Si (silicon), Au_Si-N_Si complex, charge +1, spin 1/2, about C1 symmetry, nucleus: Si with 3 Si at 2.32 to 2.37 Å and 1 Au at 2.42 Å, 4.07 Å from the atom with the most spin
functional: r²SCAN on HSE06 geometries
net spin on the atom (in its Voronoi cell): 0.160 electrons

RuAl (ruthenium aluminide) (space group Pm-3m, no. 221), Co_Al
functional: r²SCAN
Bader charge of Co: 0.32 e
magnetic moment of Co: 2.12 μB
relaxation volume: -1.2 Å³
shortest Co-Ru distance: 2.55 Å
shortest Co-Al distance: 3.00 Å

O2* on Ru(10-15)
functional: rev-vdW-DF2
remark: some starts fell apart, so it may be short-lived
zero-point energy change on adsorption: 0.03 eV
net Bader charge on the adsorbate: -0.80 e
work function change on adsorption (one adsorbate per 1.35 nm²): 0.39 eV
highest harmonic wavenumber of the adsorbate: 586 cm-1

gaseous Ga(GeH3)Cl2⁺, doublet, cation of: dichloro(germyl)gallium
functional: ωB97X-D3(BJ)
Hirshfeld charge on the Ga atom: 0.59 e
Hirshfeld charge on the germyl ligand: 0.47 e
Hirshfeld charge on each Cl atom: -0.03 e
Hirshfeld spin population on the Ga atom: 0.25
Hirshfeld spin population on the germyl ligand: 0.50
Hirshfeld spin population on each Cl atom: 0.13

the reaction CHNH* → HCN* + H* on Si-terminated PtSi(011) (axes b < a < c)
functional: r²SCAN+rVV10//rev-vdW-DF2
remark: not checked against measurements
reaction energy (each species adsorbed separately): -0.11 eV

OH-terminated amorphous Al2O3 (7.2 OH nm⁻²), methylsilane adsorbed, 1.11 nm² cell
functional: HSE06-D3(BJ)//r²SCAN+rVV10
remark: not checked against measurements; includes a surface proton's move; one patch of a glass that a learned potential made; the slab has a lower form
molecular adsorption energy (negative if bound): -0.63 eV

amorphous gallium zinc oxide with an atomic Ga:Zn ratio of 1:2, Zn atom (neighbours O at 1.92, 1.94, 1.97 and 2.17 Å; nearest metal Ga at 2.91 Å; 2.41 Å from the defect) at interstitial H (charge +1; as a hydroxyl; nearest metals Zn at 2.3 Å, Zn at 2.4 Å, Ga at 2.5 Å, Zn at 2.5 Å and Zn at 2.6 Å)
functional: r²SCAN
remark: not checked against measurements; a learned potential made the glass; without the cell's charged background, about 0.2 eV higher per unit of positive charge; with the core hole its sign may differ
initial-state Zn 1s binding-energy shift (relative to its element's mean in the defect-free film): 0.62 eV
initial-state Zn 1s binding-energy shift (relative to the same atom without the defect): 0.39 eV

β-phase Si3N4 (0001) surface with areal densities of 6.0 NH2/nm² and 6.0 NH/nm², band of the symmetric C-H stretch of CH2 bonded to two C (mixed with the symmetric C-H stretch of CH3 bonded to C; one mode per cell) at the reacting site after the step N-H* + Si(nPr)Cl3 → N-Si(nPr)Cl2* + HCl, 1.5 nm² cell
functional: GGA-PBEsol
remark: such values missed their lab check in r2SCAN+rVV10; the product may have lower forms
harmonic wavenumber: 2938 cm-1

monoclinic (P21/c) HfO2 with Gd on 6.25% and Sc on 6.25% of cation sites and compensating vacancies on 3.12% of O sites, stress-free, one quasi-random Hf28Gd2Sc2O62 cell
functional: GGA-PBEsol
remark: not checked against measurements
energy relative to the polar Pca21 phase: -45.9 meV per formula unit

zinc-blende AlAs (space group F-43m), Ca on Al's site, with the pure elements as reservoirs
functional: HSE
remark: not checked against measurements
formation energy with Fermi level in mid gap: 0.76 eV
most stable charge with Fermi level in mid gap: -1 e
formation energy with Fermi level at valence band top (charge +1): 1.16 eV
formation energy with Fermi level at valence band top (charge 0): 1.36 eV
formation energy with Fermi level at valence band top (charge -1): 1.80 eV

rock salt Ga0.75Sc0.25N with Y on 8.33% of the cation sites, stress-free, one quasi-random Ga32Sc12Y4N48 cell
functional: r²SCAN+rVV10
effective coordination number of Ga: 5.7
mean bond length of Ga: 2.133 Å
effective coordination number of Sc: 5.9
mean bond length of Sc: 2.206 Å
effective coordination number of Y: 5.9
mean bond length of Y: 2.294 Å

amorphous Si-O-C network in which 9% of the atoms are C and none are H (model stoichiometry Si42C10O64), reaction Si-O + NH3 → Si-NH2 + H-O of one molecule with one Si-O bond, at one 1.67 Å bond picked for a low transition state, with the attacked Si bonded to 4 O, and the leaving O to 2 Si at an angle of 158° to the bond, with the molecule beside it, before it reacts
functional: r²SCAN+rVV10
remark: the glass is a bond-switching model; other bonds change too
Bader charge of the attacked Si: 3.26 e
Bader charge of the leaving O: -1.64 e
Bader charge of the molecule's N: -1.29 e
Bader charge of the transferred H: 0.46 e

gaseous AsF4, name: arsenic tetrafluoride
functional: PBE0-D3(BJ)//ωB97X-D3(BJ)
remark: not checked against measurements
vertical ionization energy: 11.69 eV
adiabatic ionization energy: 9.56 eV
vertical electron affinity: 3.10 eV
adiabatic electron affinity: 4.26 eV
anion vertical detachment energy: 5.13 eV

the gas-phase dissociative electron attachment e⁻ + TeBr(NH2) → Te(NH2)⁻ + Br
functional: ωB97M-V//ωB97X-D3(BJ)
remark: not checked against measurements
thermochemical threshold energy at 0 K: 0.64 eV

GaN (gallium(III) nitride) (space group P63mc, no. 186), substitutional Ni on the Ga site at a pure-screw threading dislocation (b = c), Burgers vector [0001], line along [0001], lowest core structure found, one defect per 10.4 Å of line
functional: r²SCAN
remark: not checked against measurements
transition level above the bulk valence band (+1/0, at the core): 1.28 eV
transition level above the bulk valence band (0/-1, at the core): 2.01 eV
transition level above the bulk valence band (0/-1, in the bulk): 1.51 eV

amorphous indium gallium oxide with an atomic In:Ga ratio of 1:1, O atom (bonded to 4 In at 2.12 to 2.30 Å), defect-free, quenched sample 3
functional: LAK on r²SCAN geometries
remark: such values missed their lab check; a learned potential made the glass
quadrupole coupling C_Q of ¹⁷O: 1.55 MHz

t-phase (P42/nmc) ZrO2 containing 6.25 at.% La on a cation basis and compensating V_O on 1.56% of the O sites, with La successively filling adjacent cation planes parallel to (001) of the polar phase, stress-free, Zr30La2O63 cell
functional: r²SCAN+rVV10
mean Bader charge of La: 2.14 e
mean Bader charge of Zr: 2.69 e
mean Bader charge of O: -1.35 e

hydroxylated monoclinic ZrO2(-111) facet bearing 4.5 bridging OH groups per square nanometer, bis(ethylcyclopentadienyl)ruthenium adsorbed on a full inhibitor layer of butanethiol (bound by BuSH + OH* → C4H9S* + H2O; 3.0 per nm²), 1.33 nm² cell
functional: r²SCAN+rVV10
shortest distance from the molecule's Ru to an inhibitor's H: 3.02 Å
height of the precursor's Ru above the undisturbed layer's top heavy atom: 0.2 Å
net Bader charge of the adsorbed molecule: 0.02 e

titanium-doped ZrO2 in the polar Pca2_1 phase, Ti on 6.25% of cation sites, (111) film at -3% biaxial strain, one quasi-random Zr30Ti2O64 cell, single domain, axis 1 the long one and 3 along the polarization as counted from fluorite
functional: r²SCAN+rVV10
remark: not checked against measurements
piezoelectric constant d33,f of a clamped film (along its normal): -3.96 pm/V

(010) surface of fluorinated β-Ga2O3, 11.6 F atoms/nm², ligand transfer F* + AlCl(CH3)2 → CH3* + AlFCl(CH3), which hands CH3 to a top Ga atom (originally bonded to 3 F and 2 O; already with 1 CH3 in place of as many F), 1.37 nm² cell
functional: rev-vdW-DF2//r²SCAN+rVV10
remark: not checked against measurements; includes a rearrangement after desorption; the ligand ends on another atom; the surface is metastable, as it has a lower form
desorption energy of the gaseous product: -0.76 eV

gas-phase reaction CH3CH(CH3)NHCCH → CH3CHCH2 + CHCNH2
functional: CCSD(T)//PBE0-D3(BJ)
remark: not checked against measurements
reaction enthalpy at 298 K: 78.0 kJ/mol

Ag solute atom at the [1-10]-axis Σ3 symmetric tilt CSL boundary on the (112) plane of bcc Mo, one solute atom per 0.73 nm²
functional: GGA-PBEsol
remark: the same calculation in r2SCAN missed its lab check
segregation energy from a substitutional site in bulk Mo (negative if bound) (most stable site): -0.37 eV

dissociative electron capture by CO to give C + O⁻ in the gas phase
functional: ωB97M-V//ωB97X-D3(BJ)
remark: not checked against measurements
thermochemical threshold energy at 0 K: 9.66 eV

gaseous WFCl, name: chlorofluorotungsten
functional: CCSD(T)//ωB97X-D3(BJ)
remark: not checked against measurements; a ground state's spin is unsure
adiabatic ionization energy: 8.27 eV
vertical electron affinity: 1.24 eV
adiabatic electron affinity: 1.65 eV
anion vertical detachment energy: 1.97 eV